Formula  Case  Theory  Remark  Average polar displacement of Ta along a [Å]  Average b-axis polar displacement of tantalum atoms [Å]  Mean polar displacement Δ_Ta along c [Å]
perovskite-phase KTaO3 with Nb occupying 4 of the Ta sites in 8 formula units  monoclinic Cc, single special quasirandom structure at zero stress, pseudocubic axes a ≤ b ≤ c  LDA  not checked against measurements; includes local shifts around the defects  0.028  0.026  0.026